DFT results

Crystal; Space group; System; Method; Remark; Result
HfTiN2; I41/amd; -; SevenNet-0 (machine-learned potential); without LO-TO splitting; top zone-centre optical mode 456 cm-1
TaNi₂; Cmmm; lattice fixed to that of TaRh₂; HSE12; -; density of states N(E) averaged over approximately E_F ± 0.2 eV 0.646 states/eV per atom